Simulation summary

TbVO3 (P21/c, monoclinic)
functional: r²SCAN+U
elastic stiffness constant C46: 1.7 GPa

TiNiSb (F-43m, cubic)
functional: vdW-DF2
spin magnetic moment μS on the titanium atom: 0.00 μ_B

Zr3PdPt2Zn3 (P-62m)
functional: DFT (r2SCAN)
Vzz(Pt): 34.5 ×10²¹ V/m²
platinum electric field gradient (EFG) asymmetry parameter: 0.00

V4NiAuC2 (P-6m2, hexagonal)
functional: r²SCAN + spin-orbit coupling
magneto-crystalline anisotropy energy density K_MCA: -0.11 MJ/m³
MCA energy: -0.062 meV per magnetic atom

VTe2–1L-Bi2Te3 interface
functional: r²SCAN+rVV10 with HSE06 band edges
remark: this method failed a lab check: a barrier's change between two contacts, against spectra
Ec − EF at the interface: -0.332 eV
EF − Ev at the interface: 0.77 eV

AuZnBi (R-3m, rhombohedral), 197Au nuclear gamma resonance (NGR) spectrum
functional: r²SCAN+rVV10
nuclear quadrupole splitting of Au: 0.24 mm/s

CaAuSb (P63mc, hexagonal)
functional: DFT (r2SCAN)
Vzz(Au): 30.9 ×10²¹ V/m²
gold electric field gradient (EFG) asymmetry parameter: 0.00

SiO2 (100) (I-42d)/cubic Lu2O3 (110)
functional: r²SCAN+rVV10
work per unit area to separate the interface into two free surfaces: 1.31 J/m²
interface dipole Δ: 1.44 eV

PtAuF6 (P-1), 197Au Mössbauer spectrum
functional: DFT (r2SCAN)
nuclear quadrupole splitting of Au: -3.26 mm/s
Vzz(Au): -30.4 ×10²¹ V/m²
gold electric field gradient (EFG) asymmetry parameter: 0.25

film of cubic PbS (110) on orthorhombic CaB2O4 (001)
functional: r²SCAN+rVV10 with HSE06 band edges
remark: this method missed its lab check
Ec(PbS) - Ec(CaB2O4): -3.42 eV

BiRe2O6 (C2/c, monoclinic), hole transport
functional: HSE06 + spin-orbit coupling
S at carrier concentration 1e+18 cm⁻³ and T = 300 K: -13 μV K⁻¹
S at carrier concentration 1e+19 cm⁻³ and T = 300 K: -13 μV K⁻¹
S at carrier concentration 1e+20 cm⁻³ and T = 300 K: -13 μV K⁻¹

MnRhGa2 (P4/mmm, tetragonal)
functional: r²SCAN + spin-orbit coupling
orbital moment μL of Mn for spins parallel to the c axis: 0.018 μ_B
orbital magnetic moment of manganese with spins along the b axis: 0.020 μ_B

hafnium silicon telluride (P4/nmm, tetragonal), CB electrons
functional: HSE06 + spin-orbit coupling
S at carrier concentration 1e+21 cm⁻³ and T = 900 K: 0 μV K⁻¹

Rb3CuHg2F9 (C2/m, monoclinic)
functional: r²SCAN+U
unsigned quadrupole coupling constant (QCC) of Hg: 91.9 MHz
highest-frequency Hg NQR line: 46.6 MHz

CeVBr6 (C2/m, monoclinic)
functional: r²SCAN+U+rVV10 shifted to the HSE06 gap
refractive index at 589 nm: 1.66

C2/m Ni3Sn4(001) on F-43m GaSb(100)
functional: r²SCAN+rVV10
remark: this method failed a lab check: work of separation
work per unit area to separate the interface into two free surfaces: 1.32 J/m²